rhombohedral ZrAg2TeO6 (R-3) (absolute temperature 600 K) was studied in r2SCAN meta-GGA, where its frequency below which phonons contribute 50% of κL equals 106 cm^-1 and its frequency below which phonons contribute 90% of κL equals 255 cm^-1.